## tetragonal MgRu2Sn2 (P4/mbm)
v2-sregTM results
near-Fermi-level density of states (DOS, window half-width ≈ 0.4 eV): 0.416 states/eV per atom